First-principles data

1. vitreous As2Se3, reaction As-Se + HF → As-F + H-Se of one molecule with one As-Se bond, single 2.41 Å bond picked for low TS energy, attacked As 3-fold coordinated by Se, leaving Se 2-fold coordinated by As, bond angle at that Se 89°: PBE0-D3(BJ) on r2SCAN+rVV10 geometries (remark: not checked against measurements; a learned potential made the glass) initial-state energy (molecule next to the bond) referenced to the free gas and the bare glass -0.41 eV
2. threefold-coordinated (sp²) amorphous BN, reaction B-N + H2S → B-SH + H-N of one molecule with one B-N bond, at a typical 1.42 Å bond making B–N–B angles of 102° and 115°, target B bonded to 3 N, leaving N to 3 B: r2SCAN+rVV10 (remark: not checked against measurements; the glass is a bond-switching model) initial-state energy (molecule next to the bond) referenced to the free gas and the bare glass 0.03 eV
3. amorphous SiOₓ with x = 1.75 (modelled as Si40O70), reaction Si-Si + NH3 → Si-NH2 + H-Si of one molecule with one Si-Si bond, at one 2.35 Å bond picked as typical, with the attacked Si bonded to 3 O and 1 Si, and the leaving Si to 3 O and 1 Si at angles of 102°, 103° and 132° to the bond: PBE0-D3(BJ) on r2SCAN+rVV10 geometries (remark: not checked against measurements; the glass is a bond-switching model) initial-state energy (molecule next to the bond) referenced to the free gas and the bare glass -0.54 eV
4. vitreous Al3O3N, reaction Al-N + H2 → Al-H + H-N of one molecule with one Al-N bond, one typical bond, r(Al–N) = 1.85 Å, CN(attacked Al) = 2 O + 2 N, CN(leaving N) = 4 Al, θ at N = 85°, 107°, 125° relative to the bond: r2SCAN on r2SCAN+rVV10 geometries (remark: not checked against measurements; a learned potential made the glass; the search is unsure in glasses with a metal) initial-state energy (molecule next to the bond) referenced to the free gas and the bare glass 1.62 eV
5. hydrogenated amorphous silicon carbonitride (SiCN:H) with 21% H (modelled as Si46N32C26H28), reaction Si-H + HBr → Si-Br + H2 of one molecule with one Si-H bond, at one 1.5 Å bond picked as typical, with the attacked Si bonded to H at 1.50, C at 1.78, C at 1.82 and C at 1.97 Å, and the leaving H to 1 Si: PBE0-D3(BJ) on r2SCAN+rVV10 geometries (remark: not checked against measurements; the glass is a bond-switching model; this glass's gap and easiest reactions may be those of defects) initial-state energy (molecule next to the bond) referenced to the free gas and the bare glass -0.63 eV
6. vitreous La2O3, reaction La-O + NH3 → La-NH2 + H-O of one molecule with one La-O bond, single representative site, r(La–O) = 2.36 Å, 6 O on the attacked La, 4 La on the leaving O, angles to the bond 100°/120°/133°: PBE0-D3(BJ) on r2SCAN+rVV10 geometries (remark: not checked against measurements; a learned potential made the glass; other bonds change too; the search is unsure in glasses with a metal) initial-state energy (molecule next to the bond) referenced to the free gas and the bare glass 0.15 eV
7. amorphous silicon nitride with excess silicon and 13 at.% incorporated H (SiN:H, simulated as Si52N56H16), reaction Si-H + HCl → Si-Cl + H2 of one molecule with one Si-H bond, at one 1.5 Å bond picked for a low transition state and for a low product, with the attacked Si bonded to 1 H, 2 N and 1 Si, and the leaving H to 1 Si: rev-vdW-DF2 on r2SCAN+rVV10 geometries (remark: not checked against measurements; the glass is a bond-switching model) initial-state energy (molecule next to the bond) referenced to the free gas and the bare glass -0.34 eV
8. a-SiO2 (normal density, bond-switching model), reaction Si-O + H2 → Si-H + H-O of one molecule with one Si-O bond, single 1.64 Å bond picked for low TS energy, attacked Si 4-fold coordinated by O, leaving O 2-fold coordinated by Si, bond angle at that O 129°: PBE0-D3(BJ) on r2SCAN+rVV10 geometries (remark: not checked against measurements; the glass is a bond-switching model) initial-state energy (molecule next to the bond) referenced to the free gas and the bare glass -0.13 eV
9. vitreous MgSiO3, reaction Si-O + H2 → Si-H + H-O of one molecule with one Si-O bond, for one 1.56 Å Si–O bond chosen for a low-energy transition state, attacked Si bonded to 4 O, leaving O bonded to 1 Si and 1 Mg with a bond angle of 144°: r2SCAN on r2SCAN+rVV10 geometries (remark: not checked against measurements; a learned potential made the glass; the search is unsure in glasses with a metal) initial-state energy (molecule next to the bond) referenced to the free gas and the bare glass -0.03 eV
10. organosilicate glass (SiCOH) with one methyl group to each Si (modelled as Si22C22O33H66), reaction Si-CH3 + CH3OH → Si-OCH3 + CH4 of one molecule with one Si-CH3 bond, at one 1.84 Å bond picked as typical, with the attacked Si bonded to 3 O and 1 C, and the leaving C to 3 H and 1 Si at angles of 110°, 111° and 113° to the bond: r2SCAN on r2SCAN+rVV10 geometries (remark: not checked against measurements; the glass is a bond-switching model) initial-state energy (molecule next to the bond) referenced to the free gas and the bare glass 0.08 eV
11. amorphous CaMgSi2O6, reaction Mg-O + NH3 → Mg-NH2 + H-O of one molecule with one Mg-O bond, at one 1.97 Å bond picked for a low product, with the attacked Mg bonded to 4 O, and the leaving O to 1 Si and 2 Mg at angles of 112° and 125° to the bond: PBE0-D3(BJ) on r2SCAN+rVV10 geometries (remark: not checked against measurements; a learned potential made the glass; other bonds change too; the search is unsure in glasses with a metal) initial-state energy (molecule next to the bond) referenced to the free gas and the bare glass -0.51 eV
12. vitreous SrTiO3, reaction Sr-O + NH3 → Sr-NH2 + H-O of one molecule with one Sr-O bond, for one 2.41 Å bond chosen for a low-energy transition state, attacked Sr bonded to 7 O, leaving O bonded to 2 Ti and 1 Sr at 106° and 159° to that bond: PBE0-D3(BJ) on r2SCAN+rVV10 geometries (remark: not checked against measurements; a learned potential made the glass; other bonds change too; the search is unsure in glasses with a metal) initial-state energy (molecule next to the bond) referenced to the free gas and the bare glass -0.36 eV
13. a-SiOCN (11 at.% H, Si40O40N18C10H14 supercell), reaction Si-O + CH3OH → Si-OCH3 + H-O of one molecule with one Si-O bond, site selected as typical, Si–O distance 1.6 Å, first shell of 3 O and 1 C for the attacked Si and 2 Si for the leaving O, Si–O–Si = 120°: rev-vdW-DF2 on r2SCAN+rVV10 geometries (remark: not checked against measurements; the glass is a bond-switching model) initial-state energy (molecule next to the bond) referenced to the free gas and the bare glass -0.80 eV